Computed values

Q: What does rev-vdW-DF2 give for the (110) surface of rock-salt ZrN (space group Fm-3m) (6.5 Å film)?
A: The WF is 3.25 eV.
Experiment gives ZrN (Fm-3m) a work function of 3.9 eV.

Q: What does r²SCAN+rVV10 give for high-temperature tetragonal niobium oxide phosphate (remark: doubtful: it includes the strain energy of another functional's geometry)?
A: The E_f is -2.69 eV per atom.